Q: What does DFT (LDA) give for Ba2TaSnO6 [P4/mmm] (with the lattice vectors of Pb2TaSnO6)?
A: The density of states within about 0.2 eV of the Fermi energy is 0.370 states/eV per atom.